Computed values

crystal & space group & theory & E_f [eV atom⁻¹] \\
\hline
rhombohedral Pt3Ni4 & No. 146 & r²SCAN & -0.07 \\